First-principles data

HSE06 + spin-orbit coupling gives CB electrons in Ba6Nb2O11 in P1, #1 an absolute Seebeck coefficient S(T = 300 K) at doping level N = 1e+18 cm⁻³ of -624 uV/K, an absolute Seebeck coefficient S(T = 300 K) at doping level N = 1e+19 cm⁻³ of -426 uV/K, an absolute Seebeck coefficient S(T = 300 K) at doping level N = 1e+20 cm⁻³ of -234 uV/K and an absolute Seebeck coefficient S(T = 300 K) at doping level N = 1e+21 cm⁻³ of -83 uV/K.

r2SCAN+rVV10 and r2SCAN predicts that ordered InTe0.5Se0.5 in P-6m2, #187 has a polaron effective mass mp* (holes) of 0.20 m₀.

r2SCAN+U gives O2SbV in C2/m, #12 a luminous transmittance T_lum for a 10 nm thin film of 46 %.

DFT-r2SCAN predicts that YAu4Zn2 in I4/mmm has a main component Vzz of the EFG tensor at Au of -11.5 ×10²¹ V/m², an asymmetry parameter of the electric field gradient at Au of 0.99, a magnitude of CQ(Au) of 152 MHz and a frequency of the uppermost Au NQR line of 87.8 MHz.

r2SCAN+rVV10 with HSE06 band edges gives the BiOF(001)/BaB2Se6(001) heterointerface (remark: this method missed its lab check) a conduction band offset (BiOF relative to BaB2Se6) of -0.69 eV.

r2SCAN with HSE06 band edges gives a F dopant on an O site in KLaNaNbO5 in P4/nmm, #129 (8j site at (0.02, 0.02, 0.68)) (remark: further charges may be stable) a ΔEb (classical, nonradiative hole capture, q = 0) of 1.44 eV.

DFT-HSE06 gives Co2FeO4 in P4_122, #91 a theoretical electronic band gap of 2.66 eV.

DFT-r2SCAN gives Ir4LaZn8 in I4/mmm, #139 a main component Vzz of the EFG tensor at Ir of -29.3 ×10²¹ V/m² and an asymmetry parameter of the electric field gradient at Ir of 0.26.

DFT-r2SCAN predicts that Au2MnZn8 in Immm, #71 has a main component Vzz of the EFG tensor at Au of 13.3 ×10²¹ V/m² and an asymmetry parameter of the electric field gradient at Au of 0.06.

r2SCAN+U gives Ag2FeO6Sb in P2_1/c, #14 an Ag-site μ_spin magnitude (incl. SOC) of 0.38 μB and a Fe-site μ_spin magnitude (incl. SOC) of 3.98 μB.

r2SCAN shifted to the HSE06 gap + spin-orbit coupling gives CsAt2F in P4/mmm an α_direct at λ = 589 nm of 4.0 per μm.

r2SCAN+rVV10 gives Mg2HgZn2Se5 in I-4m2 a main component Vzz of the EFG tensor at Hg of -8.21 ×10²¹ V/m² and an asymmetry parameter of the electric field gradient at Hg of 0.00.

DFT-r2SCAN predicts that B4CaF2O6 in P-1, #2 (T = 300 K) has a cutoff frequency for 50% of the phonon heat transport in 100 nm grains of 113 cm-1.

r2SCAN with HSE06 band edges predicts that Cr on W's site in Ag2W2O7 in P-1 (site 2i at 0.23 0.25 0.72, in equilibrium with the phases into which the crystal would decompose) has a charge-state 0 formation energy (EF at the VB maximum) of 0.97 eV, a charge-state -1 formation energy (EF at the VB maximum) of 2.43 eV and a charge-state -2 formation energy (EF at the VB maximum) of 4.93 eV.

DD-RSH-CAM gives an O-site vacancy in Mo2O11P2 in Pnma, #62 (4c (0.05, 0.25, 0.08)) (remark: further charges may be stable) an ε(0/+1) − Ev of 3.75 eV and an Ec − ε(0/+1) of 2.48 eV.

DFT-r2SCAN gives CMgN2 in I-42d, #122 (T = 300 K) an a-axis phonon thermal conductivity κph of 4.5 W/m·K, a κL,b of 4.5 W/m·K and a lattice thermal conductivity along the c axis of 8.4 W/m·K.

HSE06 + spin-orbit coupling predicts that p-type carriers in ordered Na0.5Li1.5Si3 in Pnma, #62 has an absolute Seebeck coefficient S(T = 900 K) at doping level N = 1e+18 cm⁻³ of 55 uV/K.

r2SCAN + spin-orbit coupling predicts that BiCuOSe in P4/nmm, #129 (remark: The undoped crystal's own electrons and holes change the coefficient by 10 μV/K or more up to 10¹⁸ per cm³ at 300 K, up to 10²⁰ at 600 K and up to 10²⁰ at 900 K, and the second set's often at heavier doping and lower temperature too. Those values, of which some even have their sign reversed, hang on the gap, and on giving electrons and holes the same relaxation time. r2SCAN usually makes a gap too narrow. HSE06 gives these bands a gap of 0.72 eV) has a Sc (undoped, 900 K) of -77 uV/K.

r2SCAN+rVV10 shifted to the HSE06 gap predicts that C6H8N4O2 in P2_1/c, #14 has an α_direct at λ = 589 nm of 4.8 per μm.

DFT-HSE06 gives FK2N2 in C2/m, #12 a theoretical min. direct gap of 1.63 eV.

DD-RSH-CAM gives interstitial Cu in chalcopyrite CuBSe2 in I-42d an ε(-1/+1) − Ev of 2.19 eV, an Ec − ε(-1/+1) of 0.47 eV, an ε(-2/-1) − Ev of 2.61 eV and an Ec − ε(-2/-1) of 0.04 eV.

DFT-r2SCAN gives Ba4IrO8Ti in Cmmm, #65 a main component Vzz of the EFG tensor at Ir of -29.2 ×10²¹ V/m² and an asymmetry parameter of the electric field gradient at Ir of 0.84.

r2SCAN+rVV10 with HSE06 band edges predicts that a Mn dopant on a Hg site in BaHgSe2 in Pmc2_1, #26 (Wyckoff site 2b, x = 0.5, y = 0.14, z = 0.51, growth conditions minimizing the defect formation energy) has a defect formation energy at mid-gap of 0.22 eV.

r2SCAN + spin-orbit coupling predicts that CB electrons in AlScSe5Sr2 in Cmc2_1, #36 has an absolute Seebeck coefficient S(T = 300 K) at doping level N = 1e+21 cm⁻³ of -18 uV/K.